Simulation summary

Compound, Symmetry, Case, Theory, Remark, Result
PdHfSi, "Pnma, No. 62", "neutral point defect Hf_Pd, 24-atom simulation cell, with respect to the elemental phases", DFT-r2SCAN, -, E_f 1.98 eV
In5AlN3P3, P3m1, "neutral In-on-P antisite (site 3 of 3), 36-atom cell", DFT-HSE06, -, DOS within ~0.4 eV of EF 0.114 states/eV per atom
TaRu, -, "(010) film, about 10 Å thick, with Ni for the outermost Ru", DFT-HSE06, -, WF 5.02 eV
RhNb, "P4/mmm, No. 123", -, SOGGA, -, DOS within ~0.4 eV of EF 0.856 states/eV per atom
CuAsSe, "Pnma, No. 62", "point defect Ge_As, 1 out of 8", DFT-HSE06, -, DOS within ~0.4 eV of EF 0.153 states/eV per atom
Al5Ni2La (010), "Immm, No. 71", slab thickness = 17.5 Å, DFT-r2SCAN, -, specific surface energy 1.66 J m-2
NiSe2O5, "C2/c, No. 15", "neutral point defect V_O (site 2 of 3), 32 atoms per supercell", PBEsol+U, -, net spin magnetic moment per cell 0.000 μ_B; largest local spin magnetic moment μ_spin 1.785 μ_B
Zr2Si, "I4/mcm, No. 140", -, DFT-r2SCAN, -, DOS within ~0.4 eV of EF 0.522 states/eV per atom
MgCd2SSe2, Cmc21, "(010) surface, 10.9 Å film", HISS, -, computed direct band gap 3.016 eV
HgZn2S2Se, P3m1, "Ag substituting for Hg, 1 in 4", TASK, "doubtful: the moment doesn't fit the electron count, so bands are partly filled on this k-mesh", net spin magnetic moment per cell 0.560 μ_B; largest local spin magnetic moment μ_spin 0.097 μ_B
Hg2ZnTe3, I-4m2, "(100) surface, 4.5 Å film", DFT-PBEsol, -, specific surface energy 0.18 J m-2
W3Nb4, "P1, No. 1", "neutral point defect V_Nb (site 2 of 4), 35-atom cell, W-rich growth conditions", SevenNet-l3i5 (machine-learned potential), -, E_f 2.56 eV
ThRhSb, F-43m, "(110) surface, 9.4 Å film", DFT-PBEsol, -, specific surface energy 1.27 J m-2
InPt4 (001), "Imma, No. 74", slab thickness = 13.9 Å, SOGGA, -, DOS within ~0.2 eV of EF 0.831 states/eV per atom
CuNi2Co (11-20), "R-3m, No. 166", slab thickness = 6.2 Å, BEEF-vdW, -, DOS within ~0.2 eV of EF 1.081 states/eV per atom; spin polarization ratio near the Fermi energy -68.35 %; largest local spin magnetic moment μ_spin 1.907 μ_B
Pt9ZrMg2, "P4/mmm, No. 123", "point defect Zn_Pt (site 1 of 4), 1 out of 18", optB88-vdW, doubtful: it includes the strain energy of another functional's geometry, substitution energy E_sub 0.27 eV
SrMgAu2Ge2, P-3m1, "(11-20) surface, 6.6 Å film", DFT-HSE06, -, WF 3.57 eV
Ti4C3Bi (11-20), "R-3m, No. 166", slab thickness = 6.3 Å, DFT-r2SCAN, -, WF 3.62 eV
PbMoHf2, "P4/mmm, No. 123", -, PBEsol+DMFT, -, computed band-gap energy 0.00 eV
NiMg5 (110), "P4/mmm, No. 123", slab thickness = 8.8 Å, r²SCAN+rVV10, -, DOS within ~0.2 eV of EF 0.525 states/eV per atom
ordered W0.4Mo0.6S1.2Se0.8, "Cm, No. 8", "nanosheet, N = 2 layers", r²SCAN+D3(BJ), -, electron affinity 4.09 eV
RhLaSr2 (11-20), "R3m, No. 160", slab thickness = 4.1 Å, DFT-r2SCAN, "doubtful: the cells may differ in a second way, such as a distortion that only some of them made, so their differences needn't come from the stated change", DOS within ~0.2 eV of EF 1.230 states/eV per atom
ordered Cs0.5Rb0.5YSe2 (11-20), "P-6m2, No. 187", slab thickness = 6.3 Å, N12-SX, -, computed band-gap energy 2.50 eV
Fe3Sr4LiO12, "Im-3m, No. 229", "neutral point defect V_O (next to 2 Fe), 40 atoms per supercell", DFT-r2SCAN, doubtful, net spin magnetic moment per cell 20.8 μ_B